Computed values

amorphous InGaZnO$_{4}$ quenched at 270 K/ps, O atom (bonded to 2 Ga and 1 Zn; 2.36 Å from the defect) at interstitial H (charge +1; as a hydroxyl; nearest metals Ga at 2.3 Å, In at 2.5 Å, Ga at 2.5 Å, Zn at 2.6 Å and Ga at 2.7 Å)
functional: r²SCAN
remark: not checked against measurements; a learned potential made the glass; without the cell's charged background, about 0.2 eV higher per unit of positive charge; with the core hole its sign may differ
O 1s XPS binding energy shift (initial-state approximation) referenced to the mean of all O sites in the defect-free film: -0.05 eV
initial-state contribution to the O 1s binding energy shift, referenced to the same atom with no defect present: 0.34 eV

amorphous In-Ga-Zn-O (In:Ga:Zn = 2:1:1), O atom (bonded to 1 In, 1 Ga and 1 Zn; 3.10 Å from the defect) at an O vacancy holding one H (charge -1; as H on metal; the missing O was bonded to 3 In and 1 Zn; nearest metals Zn at 1.9 Å, In at 2.2 Å, In at 2.2 Å, In at 2.8 Å and Zn at 3.5 Å)
functional: r²SCAN
remark: not checked against measurements; a learned potential made the glass; it may ionize in a larger cell; metals trap two of the electrons, and in HSE06 such forms are almost never as stable as charge +1; without the cell's charged background, about 0.2 eV higher per unit of positive charge; with the core hole its sign may differ
O 1s XPS binding energy shift (initial-state approximation) referenced to the mean of all O sites in the defect-free film: -0.01 eV
initial-state contribution to the O 1s binding energy shift, referenced to the same atom with no defect present: -0.06 eV

amorphous Ga$_{2}$O$_{3}$, O atom (neighbours Ga at 1.88 Å (which has 5 O), Ga at 1.91 Å (5 O), Ga at 1.99 Å (5 O)), quenched, defect-free, sample ID 1
functional: r²SCAN
remark: not checked against measurements; a learned potential made the glass
O 1s XPS binding energy shift (initial-state approximation) referenced to the mean of all O sites in the defect-free film: -0.80 eV

amorphous In-Ga-Zn-O (In:Ga:Zn = 2:1:2), O atom (neighbours Ga at 1.89 Å (which has 5 O), Zn at 1.94 Å (4 O), Zn at 1.94 Å (4 O); 3.45 Å from the defect) at interstitial H (charge -1; as H on metal; nearest metals Zn at 1.6 Å, In at 2.1 Å, Zn at 2.5 Å, Ga at 2.5 Å and Zn at 3.2 Å)
functional: r²SCAN
remark: not checked against measurements; a learned potential made the glass; usually not the lowest form at this charge; includes a lasting rearrangement of the glass; without the cell's charged background, about 0.2 eV higher per unit of positive charge; with the core hole its sign may differ
O 1s XPS binding energy shift (initial-state approximation) referenced to the mean of all O sites in the defect-free film: -0.22 eV
initial-state contribution to the O 1s binding energy shift, referenced to the same atom with no defect present: -0.42 eV

amorphous In-Ga-Zn-O (In:Ga:Zn = 3:1:2), O atom (bonded to 3 In and 1 Zn; 3.22 Å from the defect) at interstitial H (charge -1; as a hydroxyl; nearest metals Zn at 2.4 Å, Zn at 2.4 Å, Zn at 2.6 Å, In at 2.6 Å and In at 2.7 Å)
functional: r²SCAN
remark: not checked against measurements; a learned potential made the glass; it may ionize in a larger cell; metals trap two of the electrons, and in HSE06 such forms are almost never as stable as charge +1; without the cell's charged background, about 0.2 eV higher per unit of positive charge; with the core hole its sign may differ
O 1s XPS binding energy shift (initial-state approximation) referenced to the mean of all O sites in the defect-free film: 0.88 eV
initial-state contribution to the O 1s binding energy shift, referenced to the same atom with no defect present: 0.07 eV

amorphous In-Ga-Zn-O (In:Ga:Zn = 1:1:4), O atom (bonded to 1 Ga and 3 Zn; 3.62 Å from the defect) at interstitial H (charge -1; as a hydroxyl; nearest metals Zn at 2.5 Å, Zn at 2.5 Å, Zn at 2.5 Å, Zn at 2.6 Å and Zn at 3.1 Å)
functional: r²SCAN
remark: not checked against measurements; a learned potential made the glass; metals trap two of the electrons, and in HSE06 such forms are almost never as stable as charge +1; without the cell's charged background, about 0.2 eV higher per unit of positive charge; with the core hole its sign may differ
O 1s XPS binding energy shift (initial-state approximation) referenced to the mean of all O sites in the defect-free film: 0.48 eV
initial-state contribution to the O 1s binding energy shift, referenced to the same atom with no defect present: 0.06 eV

amorphous In-Ga oxide (In:Ga = 2:1), O atom (bonded to 3 In; 3.02 Å from the defect) at interstitial H (charge -1; as H on metal; nearest metals In at 1.9 Å, Ga at 2.4 Å, In at 2.6 Å, Ga at 2.9 Å and In at 3.0 Å)
functional: r²SCAN
remark: not checked against measurements; a learned potential made the glass; usually not the lowest form at this charge; without the cell's charged background, about 0.2 eV higher per unit of positive charge; with the core hole its sign may differ
O 1s XPS binding energy shift (initial-state approximation) referenced to the mean of all O sites in the defect-free film: -0.59 eV
initial-state contribution to the O 1s binding energy shift, referenced to the same atom with no defect present: -0.18 eV

amorphous In-Ga-Zn-O (In:Ga:Zn = 5:1:3), O atom (bonded to 4 In; 3.73 Å from the defect) at an O vacancy holding one H (charge +1; as H on metal; the missing O was bonded to 1 Ga and 2 Zn; nearest metals Ga at 1.9 Å, Zn at 2.0 Å, Zn at 2.3 Å, In at 3.0 Å and Ga at 3.4 Å)
functional: r²SCAN
remark: not checked against measurements; a learned potential made the glass; without the cell's charged background, about 0.2 eV higher per unit of positive charge; with the core hole its sign may differ
O 1s XPS binding energy shift (initial-state approximation) referenced to the mean of all O sites in the defect-free film: 0.29 eV
initial-state contribution to the O 1s binding energy shift, referenced to the same atom with no defect present: 0.08 eV